First-principles data

dried a-SiO$_2$ with strained, exposed Si atoms and 1.4 free OH groups per nm², N atom (bonded to 3 C, and to Si of the surface) of intact adsorbed NEt3, θ = 0.69 nm⁻² by r2SCAN ΔSCF on r2SCAN+rVV10 geometries (remark: its lab check passed, but had no case like this; one small patch, and a learned potential made the glass; the surface is metastable, as it has a lower form) -> N 1s BE (vs. E$_{vac}$ of the adsorbate-free surface, one-point calibration to experiment) 406.62 eV
bare β-Si$_3$N$_4$ (0001) surface, surface N atom (bonded to 2 Si, and to B of the adsorbate; 0.3 Å below the adsorbate-free surface's top heavy atom) beside reacted BCl3 (split into BCl2 (on N and Si) and Cl (on Si)), θ = 0.67 nm⁻² by PBEsol ΔSCF on r2SCAN+rVV10 geometries (remark: its lab check passed, but had no case like this; the surface is metastable, as it has a lower form; other products may be lower) -> N 1s BE (vs. E$_{vac}$ of the adsorbate-free surface, one-point calibration to experiment) 403.94 eV, binding energy offset of the nitrogen 1s photoemission peak from the substrate's own peak 1.12 eV